Calculated properties

Q: What does GGA-PBEsol give for a neutral Ga vacancy (VGa) (site 2 of 2) in Sc3Ga3Al2N8 (Cmm2, no. 35) (calculated in a cell of 32 atoms) (remark: doubtful: the cell isn't fully relaxed)?
A: The total spin moment per cell is 1 μ_B and the maximum spin magnetic moment on a single atom is 0.569 μ_B.

Q: What does RS-DDH+SOC give for Au at the Ag position (AuAg) (5-fold site) in silver(I) disulfate (P-1, no. 2) (1 out of 8)?
A: The calculated largest spacing between adjacent energy levels near the Fermi level is 5.175 eV and the calculated electronic gap between occupied and empty levels is 5.175 eV.

Task: estimate the HSEsol result for the (100) face of Fr4RbBr5 (Immm, no. 71) (d_slab = 5.1 Å).
Answer: calculated direct band gap 4.860 eV

Task: estimate the r2SCAN+D3(BJ) result for vanadium at the Sn position (site 2 of 2) in Sn4GeSe10 (P-3m1, no. 164) (1 out of 12).
Answer: calculated electronic gap between occupied and empty levels 0.000 eV

Task: estimate the r2SCAN+SOC result for Bi at the Ga position (Bi_Ga) in V2GaC MAX phase (1 out of 8).
Answer: D(E) averaged from about 0.4 eV below to about 0.4 eV above EF 0.614 states/eV per atom

Q: What does PET-MAD-S 1.6 (machine-learned potential) give for ZrRhCuSi2 (I-4m2, no. 119)?
A: The frequency of the lowest Γ-point optical mode (negative values denote imaginary frequencies) is 137.0 cm^-1.

Task: estimate the DFT-LDA result for a neutral As vacancy (VAs) (site 2 of 3) in Zr2CuAs4 (P-4m2, no. 115) (calculated in a cell of 28 atoms).
Answer: D(E) averaged from about 0.4 eV below to about 0.4 eV above EF 0.278 states/eV per atom

Q: What does r2SCAN meta-GGA give for the (110) face of Ta3Nb4 (I4/mmm, no. 139) (d_slab = 11.6 Å) (remark: doubtful)?
A: The D(E) averaged from about 0.2 eV below to about 0.2 eV above EF is 1.400 states/eV per atom.

Q: What does r2SCAN meta-GGA give for Cu2PdCo4Ni (P4/mmm, no. 123)?
A: The volume per atom is 11.6 Å³/atom.

Q: What does BLYP give for S at the As position (SAs) (site 2 of 3) in InAl5As6 (P-4m2, no. 115) (1 out of 12)?
A: The calculated largest spacing between adjacent energy levels near the Fermi level is 1.113 eV and the calculated electronic gap between occupied and empty levels is 0.000 eV.

Task: estimate the HSE06 hybrid DFT result for a neutral Pd vacancy (VPd) (next to 4 Cr and 8 Pd) in MgCrPd6 (P4/mmm, no. 123) (32-atom host supercell, chemical potentials taken from the elemental phases) (remark: doubtful: it includes the strain energy of another functional's geometry).
Answer: defect formation energy 1.28 eV

Q: What does r2SCAN+rVV10 give for ScNbFeSi2 (C2/m, no. 12)?
A: The calculated energy band gap is 0.00 eV.